We ran r2SCAN on an O atom (bonded to 1 In and 2 Ga; 3.35 Å from the defect) at an O vacancy (charge +2; the missing O was bonded to 1 In and 3 Zn; nearest metals Zn at 1.9 Å, Zn at 2.1 Å, In at 2.6 Å, Zn at 2.9 Å and Ga at 3.3 Å) in amorphous InGaZnO4 (cooled at 270 K/ps) (remark: not checked against measurements; a learned potential made the glass; includes a lasting rearrangement of the glass; without the cell's charged background, about 0.2 eV higher per unit of positive charge; with the core hole its sign may differ) and found that its initial-state ΔBE(O 1s) vs. the O mean in the defect-free film is -0.59 eV and its defect-induced initial-state shift in the O 1s binding energy of the same atom is -0.39 eV.